Q: What does PBE give for layered hexagonal scandium nitride?
A: The ρ is 3.604 g/cm^3, the average distance from each atom to its closest neighbor is 2.154 Å, the a is 3.731 Å, the c-axis lattice parameter is 4.507 Å and the average of the 4 shortest interatomic distances from the Sc site is 2.179 Å.
Experimentally, ScN (phase not stated) has a density of 4.21 g/cm³ (theoretical density, cubic).

Q: What does r²SCAN+rVV10 give for YMn2O4 [I41/a] (remark: not the ground state; doubtful: it includes the strain energy of another functional's geometry)?
A: The formation energy per atom is -2.77 eV per atom.

Q: What does PBEsol give for InTlBi2 [P3m1] (at 3 GPa)?
A: The relative volume change is -7.241 %.

Task: estimate the rev-vdW-DF2 result for GaSc2N3 [P-3m1] (+2.4% biaxial strain parallel to (0001)).
Answer: harmonic average of the effective mass of holes over crystal directions 0.624 m0

Task: estimate the PBE result for monoclinic sodium hydroxide [P21/m] (+1% biaxial strain parallel to (001)).
Answer: CBM effective mass 0.48 m0

Task: estimate the PBEsol result for zirconium germanate [P-4m2] (at the lattice parameters of ZrTiO4).
Answer: calculated E_g 0.64 eV

Q: What does GFN1-xTB (tight binding) give for InAlP2 [P-4m2] (+1% uniaxial strain along [110])?
A: The strain energy is 0.414 meV atom⁻¹ and the uniaxial stress (tension positive) is 0.572 GPa.

Q: What does PBE give for Ca2SbTaO6 [I4/m] (under 4 GPa pressure)?
A: The a is 5.711 Å, the c-axis lattice parameter is 8.317 Å, the ρ is 5.863 g/cm^3, the average distance from each atom to its closest neighbor is 2.103 Å, the minimum first-shell distance around Ta is 1.972 Å and the largest Ta–ligand distance in the first coordination shell is 1.995 Å.

Task: estimate the PBEsol result for a 2D sheet of ordered Ti0.5Zr0.5Se2 (at the lattice parameters of HfZrSe4).
Answer: average distance from each atom to its closest neighbor 2.596 Å, vertical height h between the lowest and highest atoms 3.070 Å and average of the 6 shortest interatomic distances from the Ti site 2.582 Å

Q: What does PET-OMAD-S (machine-learned potential) give for GeSi5N8 [Pm] (+1.5% biaxial strain in the (001) plane, other dimensions held)?
A: The strain energy is 7.781 meV atom⁻¹ and the average of the two in-plane principal stresses (tension taken as positive) is 7.490 GPa.

Task: estimate the MACE-MPA-0 (machine-learned potential) result for Tl4Ni [Im-3m] (under 2 GPa pressure).
Answer: arithmetic mean of the Voigt and Reuss shear moduli 10.86 GPa, Hill Young's modulus E_H 30.20 GPa, elastic stiffness c11 92.28 GPa, elastic stiffness c12 22.72 GPa, elastic stiffness c44 3.62 GPa and VRH Poisson's ratio 0.390

Q: What does PET-OMat-S (machine-learned potential) give for antifluorite magnesium stannide?
A: The formation energy per atom is -0.18 eV per atom.
Measurements on it find a formation enthalpy of -76.57 kJ/mol (antifluorite, 300 K).

Task: estimate the HSE06@PBE result for ordered Sn0.5Ge0.5Se0.5Te0.5 [Pmn21].
Answer: calculated smallest valence-to-conduction band gap at the same k-point 0.882 eV

Task: estimate the PBE result for LuScCe2O6 [P3m1].
Answer: formation energy per atom -3.32 eV per atom

Q: What does PBEsol give for fluorite titanium dioxide [Fm-3m]?
A: The ρ is 4.849 g/cm^3, the average distance from each atom to its closest neighbor is 2.071 Å, the a is 4.783 Å and the d_min(Ti–any atom) is 2.071 Å.
Experiment gives TiO2 (rutile, P42/mnm) a density of 4.23 g/cm³.

Q: What does PBEsol give for hcp cadmium (under 1.5 GPa pressure)?
A: The relative volume change is -2.491 %.

Q: What does r²SCAN give for ordered Hf0.5Zr0.5WP2 [Pmm2]?
A: The mean atomic volume is 16.2 Å³/atom.

Task: estimate the MACE-MPA-0 (machine-learned potential) result for α′-Ag3In [Pm-3m] (+1% uniaxial strain along [001]) (remark: without LO-TO splitting).
Answer: highest-frequency Γ mode without LO–TO splitting 132 cm^-1

Q: What does PET-OMAD-S (machine-learned potential) give for BiNiO3 [R3c] (+1% biaxial strain in the (0001) plane, other dimensions held)?
A: The strain energy is 2.589 meV atom⁻¹ and the average of the two in-plane principal stresses (tension taken as positive) is 3.665 GPa.

Task: estimate the LDA result for Ca2AsH [P-6m2] (at 6 GPa).
Answer: harmonic average of the effective mass of holes over crystal directions 0.951 m0

Task: estimate the r²SCAN result for PbAlAu2O4 [P-6m2].
Answer: calculated E_g 0.00 eV

Task: estimate the MACE-MPA-0 (machine-learned potential) result for LiSbO2 [R-3m].
Answer: mean atomic volume 13.0 Å³/atom

Task: estimate the mBJ result for gallium phosphide [R-3m] (-2.4% biaxial strain parallel to (10-10), zero out-of-plane strain) (remark: doubtful).
Answer: CBM effective mass 0.32 m0
In experiments on GaP (F-43m), the electron mass is 0.25 m_e (n-type, cyclotron mass, B along [100], pulsed-field cyclotron resonance).

Q: What does SevenNet-0 (machine-learned potential) give for PbSi3C4 [R3m]?
A: The elastic stiffness c44 is 31.04 GPa, the VRH Poisson's ratio is 0.323, the longitudinal sound speed in the polycrystalline material is 6.439 km/s, the polycrystalline shear wave velocity is 3.289 km/s and the Debye temperature (elastic) is 476.0 K.